According to DFT (LDA), Li5PSe [P4/mmm] has a hole mass (harmonic mean over directions) of 0.440 m_e, a shear modulus (Hill average) of 37.09 GPa, a Young's modulus (Hill average) of 86.73 GPa, an elastic constant C11 of 107.4 GPa and an elastic constant C12 of -2.84 GPa.